| Compound | Space group | System | Method | Remark | Result |
|---|---|---|---|---|---|
| Ti3AuSb5 | P63/mcm | - | r2SCAN+rVV10 | the magnetic order is undecided | maximum atomic magnetic moment μ_max 0.22 Bohr magnetons; saturation magnetisation μ_0M_s 0.04 T; Fermi-level spin polarization magnitude 11 %; E(lowest non-FM order) − E(FM) 1 meV per magnetic atom |
| Mn2VTe5 | P-1 | - | r2SCAN+rVV10 | - | crystal density 6.37 g cm⁻³; energy relative to competing phases 31 meV per atom; cohesive energy 3.52 eV/atom; total DOS at the Fermi energy 0.41 per eV per atom |
| Nb2MoZn6 | P63/mmc | spin-paired calculation | r²SCAN | - | E_form -0.19 eV/atom |
| W3Co5B2 | Cmmm | - | r²SCAN | - | crystal density 13.37 g cm⁻³; energy relative to competing phases 134 meV per atom; cohesive energy 6.08 eV/atom; total DOS at the Fermi energy 0.68 per eV per atom |
| IrSF | C2/m | - | r2SCAN+rVV10 | - | E_form -0.92 eV/atom |
| SrYO2 | P21/m | - | r²SCAN | the magnetic order is undecided | maximum atomic magnetic moment μ_max 0.06 Bohr magnetons; saturation magnetisation μ_0M_s 0.01 T; Fermi-level spin polarization magnitude 13 % |
| HfSbPS6 | P-1 | - | r2SCAN+rVV10 | - | average volume per atom 23.9 Å³ per atom |
| LiCd2GaTe4 | I-42m | - | HSE06 | - | average volume per atom 32.7 Å³ per atom |
| VFeAu | P4/nmm | - | PBEsol | the magnetic order is undecided | maximum atomic magnetic moment μ_max 1.49 Bohr magnetons; saturation magnetisation μ_0M_s 0.19 T; Fermi-level spin polarization magnitude 47 % |
| NiGeWO6 | Pbcn | - | r2SCAN+U | - | maximum atomic magnetic moment μ_max 1.70 Bohr magnetons; saturation magnetisation μ_0M_s 0.00 T; E(lowest non-FM order) − E(FM) -4 meV per magnetic atom |
| LaHf3As4 | Pbam | - | r2SCAN+rVV10 | - | crystal density 9.32 g cm⁻³; energy relative to competing phases 54 meV per atom; cohesive energy 5.85 eV/atom; total DOS at the Fermi energy 0.34 per eV per atom |
| ThMnSi2 | Cmcm | - | r²SCAN | - | net magnetization 0.00 μ_B/atom |